Computed values

Task: estimate the r²SCAN with HSE06 band edges result for the SiGe (110)–VP interface (remark: this method failed its lab check).
Answer: electron injection barrier 0.67 eV and hole injection barrier 0.37 eV

Q: What does r²SCAN with HSE06 band edges give for the Ge (001)–TaN interface (remark: this method failed its lab check)?
A: The electron injection barrier is 0.62 eV and the hole injection barrier is 0.03 eV.
In experiments on TaN on Ge, the Schottky barrier for electrons is 0.22 eV (n-type, sputtered nitride with 54.2% N).

Q: What does r²SCAN+rVV10 with HSE06 band edges give for Re(0001) on SiO2(001) (α-cristobalite structure) (remark: the interface didn't stay intact)?
A: The electron injection barrier is 3.33 eV.

Q: What does r²SCAN with hybrid band edges give for amorphous Er2Ti2O7 on 4H-SiC (remark: a learned potential made the glass; this method failed a lab check: barrier for electrons; 4f levels left out)?
A: The conduction band offset (Er2Ti2O7 relative to 4H-SiC) is -0.003 eV.

Q: What does r2SCAN give for O substituting for N at the Pd(001)/GaN(0001) interface (impurity sheet density 1.42×10¹⁴ cm⁻²) (remark: the cell has a built-in field; a lone dopant may differ; an idealized interface; this method failed its lab check on Si and Ge)?
A: The n-type Schottky barrier height is 1.21 eV and the p-type Schottky barrier height is 1.14 eV.

Task: estimate the r²SCAN+rVV10 with HSE06 band edges result for the Co (10-10)/single-layer MoSi2N4 junction (remark: this method failed a lab check: a barrier's change between two contacts, against spectra).
Answer: electron injection barrier 0.053 eV and hole injection barrier 2.324 eV

Task: estimate the r²SCAN+rVV10 with HSE06 band edges result for the TaB2 (10-11)/BaZnO2 (10-10) interface (remark: this method failed a lab check: a barrier's change between two metals on one substrate).
Answer: electron injection barrier 1.59 eV and hole injection barrier 2.39 eV

Q: What does r²SCAN+rVV10 with HSE06 band edges give for P63/mmc Zr(0001) on Cc Ga2S3(010) (remark: this method failed a lab check: a barrier's change between two metals on one substrate)?
A: The electron injection barrier is 1.39 eV and the hole injection barrier is 1.59 eV.